Ti3MoIr2 (space group Cmmm), +1% biaxial strain in the (001) plane, other dimensions held by r2SCAN+SOC → calculated bandgap 0.00 eV
cubic Cu1 Mg1 Pt1 Sc1 (space group F-43m, No. 216) by HISS → calculated bandgap 0.00 eV
monoclinic ordered Hf0.5Zr0.5O2 (space group P2/c, No. 13) by DFT-r2SCAN → calculated bandgap 4.72 eV
trigonal C2 Si1 Ti1 (space group P3m1, No. 156), under 6 GPa by DFT-r2SCAN → calculated bandgap 1.21 eV
Mo4CoP (space group I422) by DFT-HSE06 → calculated bandgap 0.00 eV
monoclinic Sc3 Se2 Te2 (space group C2/m, No. 12) by DFT-HSE06 → calculated bandgap 0.00 eV
hexagonal Au1 La1 Sn1 (space group P63mc, No. 186), under biaxial strain of -1% in the (0001) plane by r2SCAN+D3(BJ) → calculated bandgap 0.00 eV
tetragonal Al1 Cr2 Mn3 (space group P4/mmm, No. 123) by DFT-r2SCAN → calculated bandgap 0.00 eV